Simulation summary

TaHfC2 (tantalum hafnium carbide) [P-6m2, no. 187], neutral C vacancy defect (VC) (next to 2 Hf and 3 Ta), 32-atom cell, from the pure elements by optB88-vdW (remark: doubtful: it includes the strain energy of another functional's geometry) -> formation energy 2.9 eV
AlIn3SbAs3 [R3m, no. 160] by PBEsol -> formation energy -0.2 eV per atom
Ni2GeSi (010) surface [Pmc21, no. 26], 11.3 Å film by PBE (remark: doubtful: it includes the strain energy of another functional's geometry) -> surface energy 2.1 J/m²
In5As3Sb2 [I-4m2], (100) surface, 6.7 Å film by MACE-MPA-0+D3(BJ) (machine-learned potential) -> surface energy 0.6 J/m²
titanium (0001) surface [P6/mmm, no. 191], 13.0 Å film by PBE (remark: doubtful: it includes the strain energy of another functional's geometry) -> surface energy 2.5 J/m²; vs experimental value: Ti (P63/mmc): mean surface energy 1.7 J/m²
zirconia [Ccce, no. 68], F-for-O substitution (FO), under +1.5% of biaxial strain in the (110) plane, 12.5% F by PBE -> lattice constant a 5.136 Å, lattice constant b 5.203 Å, lattice constant c 5.360 Å, mean distance from the doped site to its 2 nearest neighbours 2.235 Å, change in volume per atom 0.809 %
zinc-blende indium phosphide, neutral In vacancy defect (VIn), 32-atom cell, In-rich by PBE -> formation energy 4.3 eV
lithium iron arsenide (100) surface [P4/nmm, no. 129], 3.8 Å film by revPBE -> density of states within about 0.2 eV of the Fermi level 0.543 states/eV per atom, spin polarisation near the Fermi level 19.60 %, largest spin moment on one atom 2.275 μB